Computed values

polar orthorhombic (Pca21) HfO2 with Yb on 12.5% of the cation sites and compensating vacancies on 3.12% of the O sites, zero pressure, one Hf28Yb4O62 SQS
functional: r2SCAN+rVV10
remark: not checked against measurements
mean optical permittivity: 4.59

P42/nmc tetragonal ZrO2, Tm on 12.5% of cation sites, compensating O vacancies on 3.12% of O sites, zero pressure, one Zr28Tm4O62 SQS
functional: HSE06 hybrid DFT
remark: not checked against measurements
mean optical permittivity: 4.60

polar Pca2₁ phase of HfO2 with 3.12 cat.% Sc and 3.12 cat.% Ta, zero pressure, one Hf30ScTaO64 SQS
functional: DFT-LDA
remark: not checked against measurements
mean optical permittivity: 5.20

Ti-doped monoclinic HfO2 (P21/c) with 6.25% of cation sites substituted, zero pressure, one Hf30Ti2O64 SQS
functional: r2SCAN meta-GGA
remark: not checked against measurements
mean optical permittivity: 4.67

P21/c ZrO2 with N substituting on 6.25% of anion sites, charge-balanced by O vacancies at 3.12% site concentration, relaxed lattice, Zr32O58N4 simulation cell
functional: DFT (PBEsol)
remark: not checked against measurements
mean optical permittivity: 5.47

t-HfO2 (space group P42/nmc) co-doped with 12.5% Al and 6.25% Ti on cation sites plus 3.12% compensating V_O per O site, zero pressure, one Hf26Al4Ti2O62 SQS
functional: DFT (PBEsol)
remark: not checked against measurements; the tetragonal cell is distorted, and is tetragonal only on average
mean optical permittivity: 4.99

ZrO2 in the polar orthorhombic Pca2_1 structure with Si replacing 6.25% of the cations, the dopants filling adjacent (001) cation planes of the polar phase in turn, relaxed lattice, Zr30Si2O64 simulation cell
functional: r2SCAN+rVV10
remark: not checked against measurements
mean optical permittivity: 4.93

tetragonal (P42/nmc) HfO2 with Ce on 12.5% of the cation sites, stress-free, one quasi-random Hf28Ce4O64 cell
functional: r2SCAN meta-GGA
remark: not checked against measurements; the tetragonal cell is distorted, and is tetragonal only on average
mean optical permittivity: 5.06